ScInO₃ (R3c) / PBEsol / bulk modulus 175 GPa
TaNbN (P31m), neutral V_{Ta} defect, periodic cell with 27 atoms / r2SCAN / avg. 1NN radial relaxation around the defect (+ outward, − inward) 0.035 Å / largest displacement magnitude among host-lattice atoms 0.117 Å
HfOS (P213), (001) surface, 11.3 Å film / r2SCAN+rVV10 / conduction band minimum below the vacuum level 2.82 eV
YSc₄N₅ (Immm), Pb_{Sc} defect (site 2 of 2), 1 in every 12 substituted / PBE / total spin moment per cell 0.958 Bohr magnetons / maximum spin magnetic moment on a single atom 0.137 Bohr magnetons
SnGe₂SiO₈ (Cmm2), neutral V_{O} defect (next to 1 Ge, 1 O, 1 Si and 1 Sn), vs. pure elements, 24 atoms/cell / MACE-MPA-0+D3(BJ) (machine-learned potential) / E_f 4.01 eV
InAuSb₂ (P3m1), neutral V_{In} defect, vs. pure elements, 36 atoms/cell / PBEsol / E_f 1.02 eV
LaNi₂SnSi (I4mm) / r2SCAN / heat of formation -0.64 eV per atom
β-Ga2O3 (C2/m), (100) surface, 6.1 Å film / MACE-MPA-0+D3(BJ) (machine-learned potential) / γ_surf 0.67 J/m2
Heusler LiNi₂Sn (110) surface, thickness t = 4.2 Å / r2SCAN (remark: doubtful) / mean density of states in a window of roughly ±0.2 eV centred on E_F 0.392 states/eV per atom
BaCaSi₄ (C222₁) / PBEsol / heat of formation -0.38 eV per atom
TaWSe4 (P-6m2), neutral Se vacancy (next to 3 Ta), 24-atom cell / r2SCAN+rVV10 (remark: doubtful) / mean density of states in a window of roughly ±0.4 eV centred on E_F 0.320 states/eV per atom
IrAl3 (P63/mmc), (11-20) surface, 8.6 Å film / LDA / electron work function 4.54 eV
Al5PAs4 (R3m), (11-20) surface, 6.0 Å film / PBEsol / conduction band minimum below the vacuum level 5.17 eV
1T-platinum(IV) selenide, sheet, thickness 1 layer / SevenNet-0 (machine-learned potential) (remark: doubtful: it includes the strain energy of another functional's geometry) / heat of formation -0.39 eV per atom
CrOCl (chromium(III) oxide chloride) (Pmmn), sheet, 2L / rev-vdW-DF2 / cleavage energy E_cl 0.23 J/m2
Al₂NP (112̄0) surface (P3m1), thickness t = 3.5 Å / PBE / γ_surf 0.36 J/m2
HfTiSi₂ (100) surface (Pmn2₁), thickness t = 3.7 Å / PBEsol / γ_surf 2.19 J/m2
Ta (tantalum metal) (Im3̄m), (110) facet, thickness t = 7.0 Å / MACE-MPA-0 (machine-learned potential) / γ_surf 2.25 J/m2; vs expt.: Ta (Im-3m): mean surface energy 2.5 J/m² (at the melting point)
Ta₄HfNbC₆ (Cmmm) / LDA (remark: doubtful: it includes the strain energy of another functional's geometry) / heat of formation -0.71 eV per atom
rocksalt niobium(IV) carbide (001) surface (Fm3̄m), thickness t = 4.4 Å / PBE / electron work function 3.36 eV; vs expt.: NbC (Fm-3m): work function 4.02 eV (298 K)
L12 La₃In (111) surface, thickness t = 14.7 Å / PBEsol / electron work function 2.48 eV
Sc₆TiAlN₈ (Fm3̄m) / LDA / mean density of states in a window of roughly ±0.4 eV centred on E_F 0.130 states/eV per atom
Ni2CuAl3 (Cmmm) / PBE / mean density of states in a window of roughly ±0.2 eV centred on E_F 0.271 states/eV per atom
WMoSe₄ (Pmma), sheet, 2L / rev-vdW-DF2 / conduction band minimum below the vacuum level 4.13 eV